HSE06 run on tetragonal polymorph of ZrO₂ (P42/nmc) with 6.25% of its cation sites taken by Y and 6.25% by V, zero stress, one Zr₂₈Y₂V₂O₆₄ special quasirandom structure (SQS) (remark: the same calculation in r2SCAN+rVV10 missed its lab check; the tetragonal cell is distorted, and is tetragonal only on average) finished: mean static dielectric constant at fixed strain = 38.4, minimum principal static dielectric constant (clamped, constant strain) = 23.7, intermediate principal value of the clamped static dielectric tensor = 42.6, maximum principal value of the clamped static dielectric tensor (constant strain) = 48.8
HSE06 run on Ge, C-S pair (C_Ge–S_Ge), at the measured lattice, charge +1, spin 1/2, about C3v symmetry, nucleus: Ge with 4 Ge at 2.45 Å, 7.49 Å from the atom with the most spin, mean of 3 alike finished: net unpaired spin inside the atomic Voronoi polyhedron = 0.006 electrons, site-projected net spin of p character (PAW sphere) = 0.003 electrons
HSE06 (partly with r²SCAN force constants) + T-matrix and Boltzmann transport run on beta-Si₃N₄ (P6₃/m), P substitutional on Si (P_Si), q = -3, P relaxed off-site to a vacancy–interstitial-like geometry, no electron–phonon scattering, defect density 1e20 cm⁻³ (remark: the same calculation in r2SCAN missed its lab check on dopants that give free carriers; the defect's scattering is probably a little low; this method makes the pure crystal's conductivity far too high) finished: ⟨τ_ph-def⁻¹⟩ at 2 THz = 0.85 ns⁻¹, ⟨τ_ph-def⁻¹⟩ at 3 THz = 9.0 ns⁻¹, ⟨τ_ph-def⁻¹⟩ at 4 THz = 26 ns⁻¹, ⟨τ_ph-def⁻¹⟩ at 6 THz = 210 ns⁻¹, ⟨τ_ph-def⁻¹⟩ at 8 THz = 210 ns⁻¹, ⟨τ_ph-def⁻¹⟩ at 12 THz = 210 ns⁻¹
HSE06 on r²SCAN+rVV10 geometries run on Hf₀.₅Zr₀.₅O₂:Ga,V (9.38 and 9.38 cat%, respectively) in the monoclinic P21/c phase, zero stress, one Hf₁₃Zr₁₃Ga₃V₃O₆₄ special quasirandom structure (SQS) (remark: not checked against measurements) finished: relative energy with respect to the ferroelectric Pca2_1 phase = -57.3 meV per formula unit
r²SCAN on r²SCAN+rVV10 geometries run on γ-InSe (R3m) with Cd on 3.12% of the In sites (5.3×10²⁰ cm⁻³), bulk layered crystal, periodic array of neutral dopants, site beside 3 Se and 1 In (in its layer's lower half, along z), at the undoped r2SCAN+rVV10 lattice, site symmetry 3m, no spin-orbit coupling (remark: the same calculation in HSE06 missed its lab check; another form is close in energy, and other methods may prefer it) finished: calculated ΔE_g (undoped host, same hole density, jellium background) = 0.017 eV, absorption-edge blueshift for the pristine host with as many holes and a uniform compensating background = 0.627 eV, optical mass m_opt with the acceptors replaced by host atoms and jellium at the same hole count = 0.551 m0, unscreened intraband plasma energy ħω_p of the undoped host cell charged with an equal number of holes in jellium = 1.15 eV
ωB97X-D3(BJ) run on the transition state of the gas-phase ligand exchange PtCl2(CO)2 + SiF4 → PtClF(CO)2 + SiClF3, singlet path finished: incipient Si–Cl bond distance = 2.17 Å, Mayer bond index for the forming Si-Cl bond = 0.86
rev-vdW-DF2 run on subsurface O_i beneath Al/Ru-terminated RuAl(110), O: 1.3 at./nm², strongest-binding site ≤ 2.15 Å deep (remark: this method missed its lab check on pure metals) finished: E_abs (O reference: H₂O(g) − H₂(g), exothermic if < 0) = 1.22 eV, energy relative to the adsorbed state O* = 2.05 eV
BEEF-vdW on rev-vdW-DF2 geometries run on bare (100)-oriented ZrN surface, ordered monolayer of the phosphonic acid C8H19O3P (R-PO(OH)2 → RPO3H* + ½ H2, R = octyl) (remark: this kind of calculation missed its lab check) finished: grafting density giving the lowest per-molecule energy (of 3.18, 3.82 and 4.77) = 3.18 molecules/nm²